Simulation summary

* Ba2LaO6Ta in Pmm2: SevenNet-0 (machine-learned potential) cell volume per atom 19 Å³/atom
* Hf2N3Nb2 in R3m: PET-OMat-S (machine-learned potential) Voigt–Reuss–Hill shear modulus 95.58 GPa, Young's modulus (Voigt–Reuss–Hill average) 250.8 GPa, elastic stiffness constant C11 361.7 GPa, elastic stiffness constant C12 136.1 GPa, elastic stiffness constant C13 157.9 GPa, elastic stiffness constant C33 374.7 GPa
* TaC in F-43m: LDA DOS within ~0.2 eV of EF 0.368 states/eV per atom, average vF 6.844 10⁵ m/s
* CaCdS3Zn in P3m1: MACE-MPA-0 (machine-learned potential) E_f -1.1 eV per atom
* CoPtSe2 in R-3m: PBE (remark: without LO-TO splitting) ω_max(Γ) 281 cm⁻¹
* C3NSc5 in P63mc, under an applied pressure of 1.5 GPa: PBEsol cell volume per atom 15 Å³/atom
* MnN2Pb2 in I4/mmm: rev-vdW-DF2 a-axis lattice constant 3.537 Å, unit-cell parameter c 15.26 Å, density 8.649 g/cm³, mean distance to the closest neighbouring atom 2.101 Å
* AlFeLa2O6 in R-3, uniaxial strain ε = -1.5% along [0001]: PBEsol mean transverse strain ε_trans 2.784 %